Calculated properties

α-cristobalite SiO<sub>2</sub>(101) with a single-silanol density of 4.9 nm⁻², band of the antisymmetric Hf-O stretch of OH bonded to Hf (one mode per cell) at the reacting site before the step Hf-O-H* + Ti(OMe)4 → Hf-O-Ti(OMe)3* + MeOH (earlier: HfCl4 binds at O-H and loses Cl as HCl, then H2O replaces the grafted group's Cl with OH, releasing HCl (three times)), supercell cross-section 1.6 nm² by r²SCAN+rVV10 (remark: such values missed their lab check in r2SCAN+rVV10; less sure, as it couples to atoms that were held) -> harmonic frequency 552 cm⁻¹, harmonic frequency of the deuterated isotopologue (D replacing H) 535 cm⁻¹
amorphous Ga2O3, O atom (bonded to 3 Ga; 3.75 Å from the defect) at an O vacancy (charge +2; the missing O was bonded to 3 Ga; nearest metals Ga at 1.9 Å, Ga at 2.1 Å, Ga at 2.4 Å, Ga at 3.5 Å and Ga at 3.5 Å) by r2SCAN (remark: not checked against measurements; a learned potential made the glass; without the cell's charged background, about 0.2 eV higher per unit of positive charge; with the core hole its sign may differ) -> O 1s binding energy shift in the initial-state approximation, relative to the O mean in the pristine film 0.82 eV, change in the atom's initial-state O 1s binding energy on introducing the defect 0.67 eV
nitrogen substituting for oxygen near the interface of amorphous HfO<sub>2</sub> on amorphous SiO<sub>2</sub>, interface 1, depth 1.3 Å into a-HfO<sub>2</sub>, 3 hafnium neighbors by HSE06 (remark: one site in one model; includes a wider rearrangement of the stack; not converged with the cell's size; this method missed its lab check) -> effective U for charge state +1 -0.44 eV, effective U for charge state 0 -0.12 eV
the aqueous oxidation of the Si-Si bond of Si(OH)3-Si(SiH3)(GeH3)2 (a cluster model of SiGe) by HO2⁻, 3 further explicit waters, etchant at 1 mol/L, multistep oxidation by PBE0-D3(BJ)/SMD//B3LYP-D4 (remark: this method missed its lab check; the change with temperature is unreliable) -> decadic logarithm of the Eyring–Polanyi rate per bond in s⁻¹ at 80 °C with etchant at 1 mol dm⁻³ 6.0
P at the Cu(111)/h-BN interface (coherent, 2 BN layers), 0.66 nm² of interface per solute atom, surface cell ratio 1:1, relative rotation 0°, residual BN strain 0.7% / 0.7% by r²SCAN+rVV10 (remark: not checked against measurements; an idealized interface, with no sites tried inside the BN) -> free-surface segregation energy of a solute from a substitutional site in bulk Cu to the Cu fracture surface (negative if bound) -1.04 eV
chd(ads) → cyclo[CH<sub>2</sub>CHCHCHCHCH](ads) + H(ads) on C<sub>2</sub>H<sub>5</sub>-precovered Ru(0001) (4.9 C<sub>2</sub>H<sub>5</sub> per nm²), 1.02 nm² cell, chd: 1,3-cyclohexadiene by harmonic transition-state theory on optB88-vdW//rev-vdW-DF2 (remark: the same calculation in rev-vdW-DF2 missed its lab check on clean surfaces' barriers; the layer has a lower arrangement that the search missed; the layer rearranges into a higher form than its reference, and a lower one may exist; the search may have missed a lower arrangement of the layer; may be too fast, as any rise to the separated fragments isn't counted) -> log10 of the rate constant of the forward reaction in s⁻¹ at 200 °C 9.6, log10 of the rate constant of the forward reaction in s⁻¹ at 300 °C 10.3, log10 of the rate constant of the forward reaction in s⁻¹ at 400 °C 10.7
niobium disilicide (NbSi<sub>2</sub>) in P6<sub>2</sub>22, No. 180, vacancy-mediated migration of Mg, Si-site substitutional–vacancy pair, vacancy also on the Si site by RPBE on r²SCAN geometries (remark: not checked against measurements) -> vacancy–solute binding energy, positive for attraction 0.15 eV
molybdenum mononitride (MoN) in Pnma, No. 62, V_N–S complex, 6 Mo and 6 N around the S atom, energy to form the vacancy counted, S<sub>2</sub> gas as the S source, removed N placed in a pure N reservoir by PBEsol on rescaled r²SCAN geometries (remark: not checked against measurements; the defect's cell may have distorted, which slightly raises its energy) -> dissolution energy neglecting zero-point vibrations 1.58 eV, solution energy including r2SCAN zero-point energy 1.64 eV
third transition state in the aqueous cleavage of the Si-N bond of Si(NH2)2-NH in the ring Si(NH2)2NH(SiH2NH)3 (a cluster model of silicon nitride) by F⁻, 3 further explicit waters, etchant at 1 mol/L, associative path; at this point: Si-N breaks by B3LYP-D4/C-PCM -> Si–N(leaving group) distance 2.572 Å, imaginary frequency magnitude 97 cm⁻¹
non-crystalline Si<sub>2</sub>N<sub>2</sub>O with functional groups at areal densities of 1.7 nm⁻² (NH<sub>2</sub>), 3.4 nm⁻² (OH) and 3.4 nm⁻² (NH), etch step (*O)Si(OH)3 + H2O(g) → *OH + Si(OH)4(g) (H2O breaking the last Si-O back bond, with a neighbouring group of the surface as the proton's relay; once the site has reacted with 2 H2O), reaction site: Si, initial bonds to O: 1.62, 1.62, 1.63 and 1.63 Å, bond broken: 1.62 Å, cell area: 1.18 nm² by r²SCAN+rVV10 (remark: not checked against measurements; its edge-sharing tetrahedra may be unusually reactive; one patch of a glass that a learned potential made; one site of one small amorphous model; the surface is metastable, as it has a lower form) -> reaction energy from separated reactants to separated products 1.00 eV, reaction energy ΔE<sub>r</sub> (free reactants to adsorbed products, desorption excluded) -0.23 eV, desorption energy of the gas-phase product 1.23 eV
SrHfO<sub>3</sub> perovskite (2 Bi_Sr + 1 Sr vacancy per 8 f.u.), most stable configuration found, stress-free, Pm symmetry, pseudocubic setting (a ≤ b ≤ c) by r²SCAN+rVV10 (remark: not checked against measurements) -> cell parameter a 4.063 Å, unit cell parameter b 4.064 Å, cell parameter along the c axis 4.082 Å, V per formula unit 67.40 Å³, mean bridging-anion bond angle between neighbouring octahedra 155.9 deg, largest deviation of α, β or γ from 90° 0.2 deg
(-111) facet of HfF<sub>4</sub>, reaction Hf* + 4 F* + 3 H2(g) → Hf vacancy + HfH3F(g) + 3 HF(g) at a top Hf atom (originally bonded to 6 F), 1.78 nm^2 surface supercell by RPBE//r²SCAN+rVV10 (remark: r2SCAN+rVV10 missed its lab check on which materials etch) -> ΔE<sub>rxn</sub> per atom removed (overall reaction) 7.64 eV
the aqueous cleavage of the Sn-O bond of SnF3-OSi(OH)3 (a cluster model of a silicate of Sn) by OH⁻, 3 further explicit waters, etchant at 1 mol/L, hydrolysis by PBE0-D3(BJ)/SMD//B3LYP-D4 (remark: this method missed its lab check; includes the metal's uptake of water; the metal may hold too few waters; forms with a further bridge, which can be much lower, were left out) -> free energy of the pre-reaction complex with respect to the isolated reactants at 25 °C -192.8 kJ/mol, Gibbs energy of the activated complex for tin–oxygen bond rupture minus that of the isolated reactants at 25 °C -146.0 kJ/mol, free energy of the product complex with respect to the isolated reactants at 25 °C -181.5 kJ/mol
(10-14) facet of CoCl<sub>2</sub>, ligand transfer Cl* + Al(CH3)3 → CH3* + AlCl(CH3)2, which hands CH3 to a top Co atom (originally bonded to 5 Cl), 1.49 nm^2 surface supercell by HSE06-D3(BJ)//r²SCAN+rVV10 (remark: not checked against measurements; its electronic state is in doubt) -> energy of the adsorbed products relative to the separated reactants, before desorption 0.01 eV, desorption energy (E<sub>des</sub>) of the gas-phase product 0.75 eV
reaction Co(tmeda)* → Co(CH3N(CH2)CH2CH2N(CH3)CH3)* + H* on Al/Co-terminated CoAl(110) precovered with 5.5 AlCl per nm², 0.91 nm² cell, tmeda: tetramethylethylenediamine by optB88-vdW//rev-vdW-DF2 (remark: this method puts whole depositions too far uphill; an adsorbed state may be short-lived) -> ΔE of reaction with adsorbates at infinite separation 0.23 eV
Zn2SnO4 (P4122) with Sb on 6.25% of the Zn sites (1.5×10²¹ cm⁻³), periodic array of neutral dopants, site beside 4 O, at the undoped r2SCAN lattice, site symmetry 2, no spin-orbit coupling by r2SCAN (remark: not checked against measurements) -> ΔE<sub>V</sub> on doping (host-core aligned) -0.057 eV, band-unfolding weight of the VBM state 95 %, proportion of the VBM wavefunction residing on Sb 0.1 %, E<sub>C</sub>(doped) − E<sub>C</sub>(undoped) with the host cores aligned 0.581 eV, spectral weight retained by the conduction band edge 57 %, antimony character of the conduction band edge 12 %
O vacancy near the interface of amorphous Al<sub>2</sub>O<sub>3</sub> on single-layer MoS<sub>2</sub>, interface 1, depth 5.2 Å into a-Al<sub>2</sub>O<sub>3</sub>, 3 aluminum neighbors by r²SCAN+rVV10 (remark: one site in one model; shallow levels aren't counted; a lower structure may be missing) -> stable charge state across the band gap of monolayer MoS<sub>2</sub> 2 e
Si(110) surface with each topmost Si atom bonded to one H atom, etch step (*Si)SiF3 → *SiF + SiF2(g) (SiF2 leaving; once the site has reacted with 2 HF), supercell cross-section 1.25 nm² by r²SCAN+rVV10 (remark: may include the relief of strain in an etched pit) -> bond length d_Si–F in the product for the bond formed in the reaction 1.63 Å
inverse spinel SnZn2O4 in P4_122, #91, rhenium substitutional on tin by r²SCAN with HSE06 band edges -> zero-phonon line for hole capture in charge state +1 1.72 eV, Franck–Condon relaxation energy on hole trapping by the +1 charge state 0.79 eV, average phonon energy ⟨ħω⟩ for hole trapping at a defect of charge +1 63 meV, lower bound on the Huang–Rhys factor S for hole capture in charge state +1 12.5, classical barrier height E<sub>b</sub> for nonradiative h⁺ capture at q = +1 0.28 eV, PL band width W(300 K) for hole capture by the +1 state 0.57 eV
HfB2 in P6/mmm, Ta on Hf's site, rich limits set by the pure elements or spontaneous vacancies, ignoring other compounds by optB86b-vdW on r²SCAN geometries (remark: not checked against measurements; may not be converged with the cell's size) -> solution energy of Ta under Hf-rich conditions, relative to bulk Ta 0.97 eV, solution energy of Ta under B-rich conditions, relative to bulk Ta -2.15 eV
reaction Rh(C2H4)2(Cp)* → Rh(C2H4)(Cp)* + C2H4* on Rh(111) precovered with 7.6 CO per nm², cell cross-section 1.57 nm^2 by r²SCAN+rVV10//rev-vdW-DF2 (remark: the same calculation in rev-vdW-DF2 missed its lab check on clean surfaces' barriers; the slab's lower magnetic state isn't used) -> activation energy from the adsorbed reactant 2.28 eV, change in transition-state energy from the clean surface, with both energies relative to the gas -0.15 eV
bare Pt(111), ordered monolayer of C6H6O (R-OH → RO* + ½ H2, R = phenyl), 4.28 molecules per nm², 2 per cell by optB88-vdW on rev-vdW-DF2 geometries (remark: not checked against measurements; noisy by about 0.05 eV) -> bare-substrate work function 5.99 eV
pristine Mo(110) slab, band of the rock of CH3 bonded to Ga (the lower in wavenumber of 2 such; one mode per cell) at the reacting site after the step GaMe3 → GaMe2* + Me*, supercell cross-section 1.1 nm² by PBEsol (remark: not checked against measurements; the product may have lower forms) -> IR intensity per cell with the field normal to the surface 0.2 km/mol
4H-SiC(0001), with one OH on each top Si atom, band of the O-H stretch of hydrogen-bonded OH bonded to Si (9 modes per cell) at the reacting site before the step O-H* + MoO2Cl2 → O-MoO2Cl* + HCl, 1.0 nm² cell by PBEsol (remark: an idealized termination) -> avg. bond length (stretching bonds) 0.986 Å